DFT results

| crystal | symmetry | system | functional | remark | result |
|---|---|---|---|---|---|
| Y3Cu4Si4 | Immm | crystal structure from r²SCAN, cell edges a, b, c in order of increasing length | r2SCAN + Boltzmann transport with a constant mean free path | this method missed its lab check; so anisotropic that a polycrystal's value can lie far from the mean | apparent carrier density from the size of the mean Hall coefficient at 295 K 0.774 ×10²² cm⁻³; Hall mobility at 295 K per nm of mean free path 2.68 cm²/(V s) |
| the reaction Cu(dmap)2* → Cu(dmap)* + dmap* on Al-terminated θ-CuAl2(001) | - | dmap: 1-dimethylamino-2-propoxide | harmonic transition-state theory on RPBE//rev-vdW-DF2 | the saddle has no imaginary mode on a rigid slab | log10 of the forward rate constant in s⁻¹ (200 °C) 10.3; log10 of the forward rate constant in s⁻¹ (300 °C) 10.6; log10 of the forward rate constant in s⁻¹ (400 °C) 10.8; log10 of the backward rate constant in s⁻¹ (300 °C, per site at unit coverages) 2.0; log10 of the reaction probability per collision from the gas (300 °C) 0.0 |